First-principles data

ErNiNpO6 (P-31c) by HSE (remark: 4f levels left out) → calculated band gap 2.52 eV
Sc<sub>3</sub>TiRu<sub>4</sub> (No. 166) by r²SCAN → shear modulus 69.9 GPa, Young's modulus 184 GPa, Poisson ratio 0.32, density 7.74 g/cm³, hydrostatic bulk modulus 169 GPa, universal anisotropy index 0.53
Ti<sub>4</sub>V<sub>2</sub>O<sub>9</sub> (No. 9) by r²SCAN+U → elastic constant (C46) 4.9 GPa
FeSn<sub>2</sub>O<sub>2</sub>Cl<sub>2</sub> (No. 12) by r²SCAN+U+rVV10 → mean electron mass 0.46 m_e